Within r2SCAN, the (211) facet of ZrCu4Al in F-43m is found to have a γ_surf of 1.70 J m⁻².